First-principles data

When monoclinic Ba₄PdSeI₂ [P2/m] is calculated with HSE06, the density of states within about 0.4 eV of the Fermi level is 0.591 states/eV per atom.

We ran HSE06 on trigonal ordered Mg₀.₂₅Cd₀.₇₅S₀.₇₅Se₀.₂₅(11-20) [P3m1] (10.4 Å thick) and found that its surface energy is 0.37 J/m².

When monoclinic ordered Ga₀.₄Al₀.₆As(010) [Cm] (8.0 Å thick) is calculated with r²SCAN+D3(BJ), the calculated smallest direct gap is 1.720 eV.

When trigonal Co₇Pd₂Ni [P3m1] is calculated with PET-OMat-S (machine-learned potential), the energy of formation is 0.06 eV per atom.

When monoclinic LuBiO₄ [P2/c] is calculated with SevenNet-l3i5 (machine-learned potential) (remark: doubtful), the energy of formation is -2.03 eV per atom.

We ran LDA on arsenic incorporated on the tin sublattice in hexagonal Y₅Sn₃ [P6₃/mcm] (sublattice concentration 1/12) (remark: doubtful: it includes the strain energy of another functional's geometry) and found that its substitution energy is -0.93 eV.

We ran PBEsol+SOC on Ba2UCoO6 [Fm-3m] (remark: doubtful) and found that its density of states within about 0.4 eV of the Fermi level is 0.511 states/eV per atom.

We ran SCAN+rVV10 on rhombohedral CsSrBr₃(11-20) [R3c] (4.2 Å thick) and found that its calculated smallest direct gap is 4.574 eV.

When monoclinic In₂Te₅ [C2/m] is calculated with r²SCAN+D3(BJ)-ATM (remark: doubtful), the hole mass (harmonic mean over directions) is 0.312 m_e.

We ran PBEsol+DMFT on tetragonal VFe₂Pt₉ [P4/mmm] and found that its largest lasting moment of a d shell in the paramagnet is 2.871 μB and its largest instantaneous moment of a d shell is 3.008 μB.

When chlorine incorporated on the oxygen sublattice (site 11 of 14) in triclinic La₂Si₂O₇ [P1] (sublattice concentration 1/28) is calculated with HSE06 (remark: doubtful: a hybrid seldom loses a moment, so this one has probably kept a false state from its start), the calculated widest gap near the Fermi level is 5.588 eV, the calculated gap between filled and empty levels is 0.000 eV, the net spin moment of the cell is 0.000 μB and the largest spin moment on one atom is 0.000 μB.

When orthorhombic Ca₂Pb(100) [Pnma] (7.4 Å thick) is calculated with LDA, the electron affinity is 2.78 eV.